{"formula": "SnGe6Si", "sg": "I-4", "case": "B substituting for Ge (site 3 of 3), 1 in 24", "xc": "DFT (PBEsol)", "calculated energy separation between the highest filled and lowest empty states [eV]": 0.000}
{"formula": "NiRb₂F₄", "sg": "I4/mmm", "case": "neutral Ni vacancy defect, supercell of 28 atoms", "xc": "DFT (PBEsol)", "remark": "doubtful", "calculated energy separation between the highest filled and lowest empty states [eV]": 0.210}